According to r2SCAN with a full core hole, an O atom (of a hydroxyl; neighbours Zn at 2.02 Å (which has 4 O), Ga at 2.16 Å (5 O), In at 2.32 Å (6 O); H at 0.991 Å; 0.99 Å from the defect) at interstitial H (charge +1; as a hydroxyl; nearest metals Zn at 2.4 Å, Zn at 2.5 Å, In at 2.6 Å, Ga at 2.9 Å and In at 3.0 Å) in InGaZnO$_4$ quenched into the amorphous state at 3 K ps⁻¹ (remark: such values missed their lab check; a learned potential made the glass; includes a lasting rearrangement of the glass) has an O K-edge XANES onset shift (same atom, with defect minus without) of 1.61 eV and an O K-edge XANES centroid shift (same atom, with defect minus without) of 0.86 eV.